We ran transition-state theory on HSE06-D3(BJ)//r2SCAN+rVV10 on the reaction MoO2Cl2 → MoO2Cl* + Cl* at a full inhibitor layer of acetylacetone (enol) (bound by Hacac + OH* → C5H7O2* + H2O; 3.3 per nm²) on amorphous HfO2 with 6.7×10¹⁴ OH/cm² (in-plane cell area 1.19 nm², pressure of the gas 10 Pa) (remark: not checked against measurements; a surface atom is drawn up, over an unknown barrier; from a constrained structure, not a true saddle; one patch of a glass that a learned potential made; the product can fall back, so it assumes a further step that takes 1 s; the top may be a constrained point on the way into the layer; with estimated vibrations) and found that its log10(r_net / s⁻¹) per site at 250 °C, competing reactions neglected is -9.2, its log10(r_net / s⁻¹) per site at 400 °C, competing reactions neglected is -10.3 and its log10(r_net / s⁻¹) per site at 550 °C, competing reactions neglected is -10.9.
When the reaction AcOH → OAc* + H* (by O-H scission, opening one of the surface's Si-O bonds; AcOH = acetic acid) on amorphous SiO2 with 4.1×10¹⁴ OH/cm² (in-plane cell area 1.45 nm², pressure of the gas 10 Pa) is calculated with transition-state theory on optB88-vdW//r2SCAN+rVV10 (remark: r2SCAN+rVV10 missed its lab check on sticking probabilities; a lower path may exist; one patch of a glass that a learned potential made; the product can fall back, so it assumes a further step that takes 1 s; the slab has a lower form; with estimated vibrations), the log10(r_net / s⁻¹) per site at 150 °C, competing reactions neglected is -5.7, the log10(r_net / s⁻¹) per site at 250 °C, competing reactions neglected is -6.5, the log10(r_net / s⁻¹) per site at 350 °C, competing reactions neglected is -7.8 and the log10(r_net / s⁻¹) per site at 450 °C, competing reactions neglected is -8.7.
When the reaction [C2H2N3]* + Mo(CO)6 → [C2H2N3]Mo(CO)5* + CO at a full inhibitor layer of 1,2,4-triazole (bound by triazole + OH* → C2H2N3* + H2O; 2.7 per nm²), less one molecule per cell, on amorphous Al2O3 with 7.2×10¹⁴ OH/cm² (in-plane cell area 1.11 nm², pressure of the gas 10 Pa) is calculated with transition-state theory on optB88-vdW//r2SCAN+rVV10 (remark: not checked against measurements; an unconfirmed saddle; one patch of a glass that a learned potential made; the separated products may be too high; the slab has a lower form; with estimated vibrations), the log10(r_net / s⁻¹) per site at 150 °C, competing reactions neglected is -8.3, the log10(r_net / s⁻¹) per site at 250 °C, competing reactions neglected is -6.7 and the log10(r_net / s⁻¹) per site at 350 °C, competing reactions neglected is -5.5.
We ran transition-state theory on rev-vdW-DF2//r2SCAN+rVV10 on the reaction HfCl4 → HfCl3* + Cl* at a full inhibitor layer of hexafluoroacetylacetone (enol) (bound by Hhfac → C5HO2F6* + ½ H2; 2.0 per nm²) on clean W(110) surface (in-plane cell area 1.48 nm², pressure of the gas 10 Pa) (remark: not checked against measurements; an unconfirmed saddle; the product can fall back, so it assumes a further step that takes 1 s; with estimated vibrations) and found that its log10(r_net / s⁻¹) per site at 150 °C, competing reactions neglected is 0.3, its log10(r_net / s⁻¹) per site at 250 °C, competing reactions neglected is -2.4 and its log10(r_net / s⁻¹) per site at 350 °C, competing reactions neglected is -4.3.
When the reaction [C2H5O]* + Mo(NtBu)2(NMe2)2 → NMe2* + [C2H5O]Mo(NtBu)2(NMe2) (Mo(NtBu)2(NMe2)2 = bis(tert-butylimido)bis(dimethylamido)molybdenum) at a full inhibitor layer of ethanol (bound by EtOH → C2H5O* + ½ H2; 6.7 per nm²) on bare TiN(100) (1.78 nm² cell, gas at 10 Pa) is calculated with transition-state theory on rev-vdW-DF2//r2SCAN+rVV10 (remark: not checked against measurements; from a constrained structure, not a true saddle; the final products' energy is unknown; with estimated vibrations), the log10(r_net / s⁻¹) per site at 150 °C, competing reactions neglected is -62.3, the log10(r_net / s⁻¹) per site at 250 °C, competing reactions neglected is -51.8 and the log10(r_net / s⁻¹) per site at 350 °C, competing reactions neglected is -44.7.
When the reaction NH2* + iPrOH → OiPr* + NH3 (iPrOH = isopropanol) on a-Si3N4 surface bearing 4.3 NH2 groups and 4.3 NH groups per nm² (in-plane cell area 1.16 nm², pressure of the gas 10 Pa) is calculated with transition-state theory on optB88-vdW//r2SCAN+rVV10 (remark: r2SCAN+rVV10 missed its lab check on sticking probabilities; its edge-sharing tetrahedra may be unusually reactive; one patch of a glass that a learned potential made; the slab has a lower form; with estimated vibrations), the log10(r_net / s⁻¹) per site at 150 °C, competing reactions neglected is -7.8, the log10(r_net / s⁻¹) per site at 250 °C, competing reactions neglected is -6.5, the log10(r_net / s⁻¹) per site at 350 °C, competing reactions neglected is -5.6 and the log10(r_net / s⁻¹) per site at 450 °C, competing reactions neglected is -4.9.
When the reaction RuCp2 → Ru(C5H5)* + C5H5* (RuCp2 = bis(cyclopentadienyl)ruthenium) on Ru(0001), with a quarter layer of O in hcp hollows (2×2) (1.01 nm² cell, gas at 10 Pa) is calculated with transition-state theory on rev-vdW-DF2//r2SCAN+rVV10 (remark: this method missed its lab check on sticking probabilities; the product can fall back, so it assumes a further step that takes 1 s; the saddle covers only part of the step; with estimated vibrations), the log10(r_net / s⁻¹) per site at 150 °C, competing reactions neglected is 0.5, the log10(r_net / s⁻¹) per site at 250 °C, competing reactions neglected is -1.0, the log10(r_net / s⁻¹) per site at 350 °C, competing reactions neglected is -2.9 and the log10(r_net / s⁻¹) per site at 450 °C, competing reactions neglected is -4.3.
When the reaction Hhfac → C5HF6O2* + H* (by C-H scission; Hhfac = hexafluoroacetylacetone (enol)) on clean Cu(111) surface (in-plane cell area 0.88 nm², pressure of the gas 10 Pa) is calculated with transition-state theory on optB88-vdW//r2SCAN+rVV10 (remark: r2SCAN+rVV10 missed its lab check on sticking probabilities; assumes that the H is carried off; with estimated vibrations), the log10(r_net / s⁻¹) per site at 150 °C, competing reactions neglected is -11.6, the log10(r_net / s⁻¹) per site at 250 °C, competing reactions neglected is -9.5, the log10(r_net / s⁻¹) per site at 350 °C, competing reactions neglected is -7.9 and the log10(r_net / s⁻¹) per site at 450 °C, competing reactions neglected is -6.8.